According to HSE06 ΔSCF on r²SCAN geometries, a Ga atom (neighbours O at 1.81, 1.88 and 1.88 Å; H at 1.56 Å; nearest metal Zn at 2.71 Å; 1.56 Å from the defect) at interstitial H (charge -1; as H on metal; nearest metals Ga at 1.6 Å, Zn at 1.9 Å, Zn at 2.3 Å, In at 3.0 Å and Zn at 3.2 Å) in non-crystalline In–Ga–Zn oxide with [In]:[Ga]:[Zn] = 1:1:2 (remark: not checked against measurements; a learned potential made the glass; usually not the lowest form at this charge; includes a lasting rearrangement of the glass; without the cell's charged background, about 0.2 eV higher per unit of positive charge) has a XPS chemical shift ΔEb of the Ga 2p level relative to its mean in the defect-free film of 0.20 eV.

According to r²SCAN ΔSCF on HSE06 geometries, a Ga atom (bonded to 3 N at 2.02 to 2.06 Å and 1 Si at 2.62 Å; 1.6 Å from the defect's centre; 0.3 Å into the GaN from the interface at the Ga face (0001) of GaN) at an O vacancy (charge 0; 1.2 Å into the amorphous SiO2 from the interface at the Ga face (0001) of GaN) in a stack of polar-oriented GaN with SiO2 overlayers (remark: atoms' shifts narrowly missed their lab check; one small model of the interface) has a ΔEB(Ga 2p) with respect to the mean EB inside the GaN without the defect of -0.12 eV.

According to PBEsol ΔSCF on r²SCAN geometries, a complex of interstitial O and a H interstitial defect (O_i–H_i) in InGaZnO4 [No. 10] (Ga and Zn ordered in rows, charge -1, atom: Ga with 6 O at 1.92 to 2.11 Å, 1.9 Å from the defect) (remark: such values missed their lab check, which had only other elements) has a Ga 2p core-level shift (CLS) referenced to the ideal bulk crystal of -0.66 eV.

At the r²SCAN ΔSCF level, F incorporated on the O sublattice (F_O) in beta-Ga2O3 (charge +1, on the O site with 3 Ga at 1.84 to 1.94 Å, atom: Ga with 3 O at 1.80 to 1.82 Å and 1 F at 1.93 Å, 1.9 Å from the defect) (remark: such values missed their lab check, which had only other elements) shows a Ga 2p BE shift referenced to the same crystallographic site in the pristine host of 1.00 eV, a ΔEB(Ga 2p) relative to the perfect-crystal Ga site average of 1.04 eV, an initial-state Ga 2p binding-energy shift with respect to the corresponding site in the pristine crystal of 0.91 eV and a final-state contribution to the Ga 2p core-level shift relative to the same site in the perfect crystal of 0.09 eV.

According to LAK ΔSCF on r²SCAN geometries, a Ga atom (neighbours O at 1.84, 1.89, 1.96, 2.00 and 2.03 Å; nearest metal Ga at 3.07 Å; 2.43 Å from the defect) at interstitial H (charge +1; as a hydroxyl; nearest metals Ga at 2.3 Å, Ga at 2.4 Å, Ga at 2.5 Å, Ga at 2.8 Å and Ga at 3.4 Å) in amorphous In-Ga-O with In:Ga = 1:5 (remark: not checked against measurements; a learned potential made the glass; includes a lasting rearrangement of the glass; without the cell's charged background, about 0.2 eV higher per unit of positive charge) has a XPS chemical shift ΔEb of the Ga 2p level relative to its mean in the defect-free film of 0.19 eV.

At the r²SCAN ΔSCF level, a Ga atom (neighbours O at 1.77, 1.86, 1.87 and 1.88 Å; nearest metal Zn at 3.03 Å) in amorphous In-Ga-Zn oxide (In:Ga:Zn = 5:1:3) (defect-free, quenched sample 2) (remark: not checked against measurements; a learned potential made the glass) shows a XPS chemical shift ΔEb of the Ga 2p level relative to its mean in the defect-free film of -0.02 eV.

According to LAK ΔSCF on r²SCAN geometries, a Ga atom (neighbours O at 1.84, 1.86, 1.89, 1.96 and 2.06 Å; nearest metal Ga at 2.84 Å; 2.56 Å from the defect) at an O vacancy (charge +2; the missing O was bonded to 3 Ga; nearest metals Ga at 2.3 Å, Ga at 2.3 Å, Ga at 2.6 Å, Ga at 2.8 Å and Ga at 3.5 Å) in amorphous Ga-Zn-O with Ga:Zn = 5:1 (remark: not checked against measurements; a learned potential made the glass; without the cell's charged background, about 0.2 eV higher per unit of positive charge) has a XPS chemical shift ΔEb of the Ga 2p level relative to its mean in the defect-free film of -0.21 eV.

According to LAK ΔSCF on r²SCAN geometries, the metal atom (of those within 4 Å) whose 1s level changes most at an O vacancy (charge +2) in amorphous In-Ga-O with In:Ga = 1:1 (remark: not checked against measurements; a learned potential made the glass; without the cell's charged background, about 0.2 eV higher per unit of positive charge; some sites include a lasting rearrangement of the glass) has an avg. ΔBE(Ga 2p) (6 Ga sites, vs. mean Ga BE of the defect-free film) of -0.02 eV, a Ga 2p CLS (min. of 6 Ga sites, site BE minus average Ga BE in the defect-free film) of -0.70 eV, a maximum ΔEB(Ga 2p) over 6 Ga-occupied sites, referenced to the mean for Ga in the defect-free film of 0.57 eV, an avg. ΔBE(In 3d) (10 In sites, vs. mean In BE of the defect-free film) of 0.21 eV, an In 3d CLS (min. of 10 In sites, site BE minus average In BE in the defect-free film) of -0.66 eV and a maximum ΔEB(In 3d) over 10 In-occupied sites, referenced to the mean for In in the defect-free film of 0.88 eV.

According to PBEsol ΔSCF on r²SCAN geometries, F on N's site next to P on N's site in wurtzite GaN [P63mc] (charge 0, atom: Ga with 2 N at 1.98 to 1.99 Å, 1 P at 2.28 Å, 1 Ga at 2.51 Å and 1 F at 2.56 Å, 2.3 Å from the defect) (remark: such values missed their lab check, which had only other elements) has a Ga 2p core-level shift (CLS) referenced to the ideal bulk crystal of -0.59 eV.

According to PBEsol ΔSCF on r²SCAN geometries, a complex of Na incorporated on the Zn sublattice and Ga incorporated on the Zn sublattice (Na_Zn–Ga_Zn) in wurtzite ZnO [No. 186] (charge 0, atom: Ga with 4 O at 1.83 to 1.88 Å, part of the defect) (remark: such values missed their lab check, which had only other elements) has a Ga 2p core-level binding energy shift relative to substitutional Ga on the Zn site in charge state +1 of -0.49 eV.

According to HSE06 ΔSCF, a Ga atom (bonded to 3 O at 1.75 to 1.83 Å and 1 F at 1.92 Å; bonded to the added F; 1.1 Å into the amorphous InGa3Zn2O8 from the interface) at an O vacancy with added F (charge +1; 0.8 Å into the amorphous InGa3Zn2O8 from the interface) in a stack of all-amorphous HfO2-on-InGa3Zn2O8 stack (remark: atoms' shifts narrowly missed their lab check; one small model of the interface; includes a wider rearrangement of the stack) has a Ga 2p core-level shift (CLS) referenced to the same atom in the defect-free cell of 0.83 eV.

According to HSE06 ΔSCF on r²SCAN geometries, a Ga atom (with a share of the trapped electrons; neighbours O at 1.87, 1.94, 1.97 and 2.32 Å; nearest metal In at 2.78 Å; 1.45 Å from the defect) at an O vacancy (charge 0; the missing O was bonded to 2 In and 1 Ga; nearest metals Ga at 1.4 Å, In at 1.8 Å, In at 2.3 Å, Zn at 2.7 Å and Zn at 3.4 Å) in non-crystalline In–Ga–Zn oxide with [In]:[Ga]:[Zn] = 4:2:3 (remark: not checked against measurements; a learned potential made the glass) has a XPS chemical shift ΔEb of the Ga 2p level relative to its mean in the defect-free film of -0.45 eV.

According to r²SCAN ΔSCF, a Ga atom (with a share of the trapped electrons; neighbours O at 1.87, 1.94 and 2.11 Å; nearest metal Zn at 2.39 Å; 1.45 Å from the defect) at an O vacancy (charge 0; the missing O was bonded to 1 Ga and 2 Zn; nearest metals Ga at 1.4 Å, Zn at 1.6 Å, Zn at 2.2 Å, Ga at 3.1 Å and Ga at 3.5 Å) in amorphous Ga-Zn-O with Ga:Zn = 1:1 (remark: not checked against measurements; a learned potential made the glass) has a XPS chemical shift ΔEb of the Ga 2p level relative to its mean in the defect-free film of -0.31 eV.

According to HSE06 ΔSCF on r²SCAN geometries, a Ga atom (neighbours O at 1.84, 1.84, 1.85 and 1.86 Å; nearest metal Zn at 2.76 Å) in amorphous Ga-Zn-O with Ga:Zn = 1:2 (defect-free quenched configuration #1) (remark: not checked against measurements; a learned potential made the glass) has a XPS chemical shift ΔEb of the Ga 2p level relative to its mean in the defect-free film of -0.05 eV.

At the HSE06 ΔSCF on r²SCAN geometries level, a Ga atom (neighbours O at 1.81, 1.85, 1.89 and 1.90 Å; nearest metal Zn at 3.04 Å; 3.02 Å from the defect) at interstitial H (charge +1; as a hydroxyl; nearest metals Zn at 2.3 Å, Ga at 2.5 Å, In at 2.7 Å, Zn at 2.8 Å and Ga at 3.0 Å) in non-crystalline In–Ga–Zn oxide with [In]:[Ga]:[Zn] = 1:2:1 (remark: not checked against measurements; a learned potential made the glass; includes a lasting rearrangement of the glass; without the cell's charged background, about 0.2 eV higher per unit of positive charge) shows a XPS chemical shift ΔEb of the Ga 2p level relative to its mean in the defect-free film of -0.25 eV.

At the LAK ΔSCF on r²SCAN geometries level, a Ga atom (with a share of the trapped electrons; neighbours O at 1.96, 1.96 and 1.96 Å; nearest metal In at 2.67 Å; 1.53 Å from the defect) at an O vacancy holding one H (charge -1; as H on metal; the missing O was bonded to 1 In and 2 Ga; nearest metals Ga at 1.5 Å, In at 1.6 Å, Ga at 2.3 Å, Ga at 3.3 Å and Zn at 3.6 Å) in non-crystalline In–Ga–Zn oxide with [In]:[Ga]:[Zn] = 1:4:1 (remark: not checked against measurements; a learned potential made the glass; metals trap two of the electrons, and in HSE06 such forms are almost never as stable as charge +1; without the cell's charged background, about 0.2 eV higher per unit of positive charge) shows a XPS chemical shift ΔEb of the Ga 2p level relative to its mean in the defect-free film of 0.18 eV.

At the HSE06 ΔSCF on r²SCAN geometries level, a Ga atom (neighbours O at 1.80, 1.85 and 1.88 Å; H at 1.58 Å; nearest metal In at 2.99 Å; 1.58 Å from the defect) at an O vacancy holding one H (charge -1; as H on metal; the missing O was bonded to 1 In and 2 Ga; nearest metals Ga at 1.8 Å, In at 2.0 Å, Ga at 2.7 Å, Ga at 3.0 Å and Ga at 3.5 Å) in amorphous In-Ga-O with In:Ga = 3:1 (remark: not checked against measurements; a learned potential made the glass; it may ionize in a larger cell; metals trap two of the electrons, and in HSE06 such forms are almost never as stable as charge +1; without the cell's charged background, about 0.2 eV higher per unit of positive charge) shows a XPS chemical shift ΔEb of the Ga 2p level relative to its mean in the defect-free film of -0.25 eV.

At the PBEsol ΔSCF on r²SCAN geometries level, B on Ga's site next to interstitial H in zinc-blende GaAs [F-43m] (charge +1, atom: Ga with 1 H at 1.92 Å and 3 As at 2.39 to 2.40 Å, 1.9 Å from the defect) (remark: such values missed their lab check, which had only other elements; one k-point can split like atoms by about 0.3 eV) shows a Ga 2p core-level shift (CLS) referenced to the ideal bulk crystal of 0.66 eV.

According to LAK ΔSCF on r²SCAN geometries, a Ga atom (neighbours O at 1.77, 1.80 and 1.81 Å; nearest metal Ga at 2.83 Å; 2.32 Å from the defect) at an O vacancy (charge +2; the missing O was bonded to 2 Ga and 1 Zn; nearest metals Ga at 2.3 Å, Zn at 2.7 Å, Ga at 3.2 Å, Ga at 3.4 Å and Zn at 3.5 Å) in non-crystalline In–Ga–Zn oxide with [In]:[Ga]:[Zn] = 1:3:2 (remark: not checked against measurements; a learned potential made the glass; without the cell's charged background, about 0.2 eV higher per unit of positive charge) has a XPS chemical shift ΔEb of the Ga 2p level relative to its mean in the defect-free film of 0.82 eV.

According to r²SCAN ΔSCF, a Ga atom (neighbours O at 1.80, 1.85, 1.89 and 1.89 Å; nearest metal Ga at 2.91 Å; 2.92 Å from the defect) at interstitial H (charge +1; as a hydroxyl; nearest metals Ga at 2.6 Å, Zn at 2.6 Å, Ga at 2.6 Å, Ga at 2.9 Å and Ga at 3.3 Å) in non-crystalline In–Ga–Zn oxide with [In]:[Ga]:[Zn] = 2:3:1 (remark: not checked against measurements; a learned potential made the glass; without the cell's charged background, about 0.2 eV higher per unit of positive charge) has a XPS chemical shift ΔEb of the Ga 2p level relative to its mean in the defect-free film of 0.52 eV.

According to LAK ΔSCF on r²SCAN geometries, a Ga atom (neighbours O at 1.88, 1.91, 1.97 and 2.00 Å; H at 1.75 Å; nearest metal Zn at 2.71 Å; 1.75 Å from the defect) at interstitial H (charge -1; as H on metal; nearest metals Ga at 1.8 Å, Zn at 1.9 Å, In at 2.0 Å, Ga at 3.3 Å and Zn at 3.7 Å) in non-crystalline In–Ga–Zn oxide with [In]:[Ga]:[Zn] = 2:2:1 (remark: not checked against measurements; a learned potential made the glass; usually not the lowest form at this charge; without the cell's charged background, about 0.2 eV higher per unit of positive charge) has a XPS chemical shift ΔEb of the Ga 2p level relative to its mean in the defect-free film of 0.29 eV.

At the r²SCAN ΔSCF on HSE06 geometries level, a Ga atom (bonded to 4 O at 1.84 to 1.90 Å; 2.0 Å into the amorphous InGaZnO4 from the interface) in a stack of all-amorphous SiO2-on-InGaZnO4 stack (remark: atoms' shifts narrowly missed their lab check; one small model of the interface) shows a Ga 2p core-electron binding energy shift (ΔCEBE), with the a-InGaZnO4 interior average set to zero of -0.19 eV.

At the r²SCAN ΔSCF level, a Ga atom (neighbours O at 1.82, 1.87 and 1.89 Å; H at 1.57 Å; nearest metal Ga at 2.85 Å; 1.57 Å from the defect) at an O vacancy holding one H (charge +1; as H on metal; the missing O was bonded to 2 Ga and 1 Zn; nearest metals Ga at 1.8 Å, Zn at 2.0 Å, Ga at 2.5 Å, Zn at 3.1 Å and Ga at 3.3 Å) in amorphous Ga-Zn-O with Ga:Zn = 2:1 (remark: not checked against measurements; a learned potential made the glass; without the cell's charged background, about 0.2 eV higher per unit of positive charge) shows a XPS chemical shift ΔEb of the Ga 2p level relative to its mean in the defect-free film of -0.08 eV.

At the LAK ΔSCF on r²SCAN geometries level, a Ga atom (with a share of the trapped electrons; neighbours O at 1.82, 1.83 and 1.91 Å; nearest metal Ga at 2.48 Å; 3.33 Å from the defect) at an O vacancy holding one H (charge -1; as H on metal; the missing O was bonded to 1 In, 1 Ga and 1 Zn; nearest metals Zn at 1.9 Å, In at 2.2 Å, Ga at 2.4 Å, Ga at 3.0 Å and Ga at 3.4 Å) in non-crystalline In–Ga–Zn oxide with [In]:[Ga]:[Zn] = 2:1:1 (remark: not checked against measurements; a learned potential made the glass; metals trap two of the electrons, and in HSE06 such forms are almost never as stable as charge +1; includes a lasting rearrangement of the glass; without the cell's charged background, about 0.2 eV higher per unit of positive charge) shows a XPS chemical shift ΔEb of the Ga 2p level relative to its mean in the defect-free film of -0.66 eV.

According to r²SCAN ΔSCF, In on the As site (In_As) in CuAu-I ordered InGaAs2 [No. 115] (In and Ga in alternate (001) planes (the real alloy is mostly random), charge 0, atom: Ga with 3 As at 2.46 to 2.48 Å and 1 In at 2.53 Å, 2.5 Å from the defect) (remark: such values missed their lab check, which had only other elements; one k-point can split like atoms by about 0.3 eV) has a Ga 2p core-level shift (CLS) referenced to the ideal bulk crystal of -0.53 eV, an initial-state contribution to the Ga 2p core-level shift relative to the perfect crystal of -0.41 eV and a core-hole screening component of the gallium 2p XPS chemical shift vs. the defect-free crystal of -0.12 eV.